First-principles data

Ba2MgSr (1 1 0) surface in P4/mmm, d_slab = 15.3 Å
functional: DFT-PBEsol
γ_surf: 0.41 J/m²